First-principles data

MACE-MPA-0 (machine-learned potential) run on rhombohedral V2Mn3CoSi2 in R3m finished: bulk modulus = 244 GPa